Computed values

Al6CuNi2Pt3 (Cmmm, No. 65) was studied in LDA (VWN), where its density of states within about 0.4 eV of the Fermi energy equals 0.348 states/eV per atom. Zn3Au5PdMg3 (Imm2, No. 44) was studied in v2-sregTM, where its density of states within about 0.4 eV of the Fermi energy equals 0.262 states/eV per atom. Within r²SCAN, Al8Cu3Ag (C222, No. 21) (remark: doubtful) is found to have a density of states within about 0.4 eV of the Fermi energy of 0.299 states/eV per atom. Sn2Pd5Ag5 (Pmmm, No. 47) was studied in GGA-PBEsol, where its density of states within about 0.4 eV of the Fermi energy equals 0.356 states/eV per atom. Ni2Fe5Mn (I4/mmm, No. 139) was studied in r²SCAN, where its density of states within about 0.4 eV of the Fermi energy equals 0.856 states/eV per atom, its electron spin polarization in an energy window around EF equals -62.05 % and its largest single-site spin moment (m_max) equals 3.110 Bohr magnetons. Within optB86b-vdW, RuCrMo2N4 (P-3m1, No. 164) (18% unlike-species pairs, P-3m1 ordering) is found to have a density of states within about 0.4 eV of the Fermi energy of 0.701 states/eV per atom. V3BaO8 (C2/m, No. 12) ((001) plane strained biaxially by +2%, remaining dimensions unchanged) was studied in BEEF-vdW (remark: doubtful: the average over energy may be far from the value at the Fermi level itself, and can even change the other way), where its density of states within about 0.4 eV of the Fermi energy equals 0.280 states/eV per atom. MgCoNi3O8 (R-3m) was studied in vdW-DF-cx, where its density of states within about 0.4 eV of the Fermi energy equals 0.697 states/eV per atom. Within HISS, Pt2La8Se2TeS3 (C2/m, No. 12) is found to have a density of states within about 0.4 eV of the Fermi energy of 0.498 states/eV per atom. P (Pa-3) (at 1.5 GPa) was studied in DFT-LDA (remark: doubtful), where its density of states within about 0.4 eV of the Fermi energy equals 0.356 states/eV per atom. Mo2Pt2Se5Te3 (P3m1) was studied in HSE, where its density of states within about 0.4 eV of the Fermi energy equals 0.298 states/eV per atom. Within r²SCAN, In3Sc3Sb2Te4 (P-1, No. 2) is found to have a density of states within about 0.4 eV of the Fermi energy of 0.262 states/eV per atom. Within WC, CoNi5S8 (F-43m) (+2.4% uniaxial strain along [110]) is found to have a density of states within about 0.4 eV of the Fermi energy of 0.601 states/eV per atom. Within TM, YBa5C6 (C2/m, No. 12) (at 1 GPa) is found to have a density of states within about 0.4 eV of the Fermi energy of 1.143 states/eV per atom. Within HSE12, W18O49 (P2/m) (+1.5% biaxial strain in the (001) plane) is found to have a density of states within about 0.4 eV of the Fermi energy of 0.142 states/eV per atom, an E_strain of 9.194 meV per atom and a mean in-plane stress σ∥ (positive = tensile) of 7.450 GPa. Within rev-vdW-DF2, In8Se3 (R-3m, No. 166) (same cell size and shape as Bi8Se3) is found to have a density of states within about 0.4 eV of the Fermi energy of 0.488 states/eV per atom.